First-principles data

## tetragonal SrTiO₃ (#140), Hᵢ diffusion, q = +1
r2SCAN results
migration barrier for 3D percolation: 0.34 eV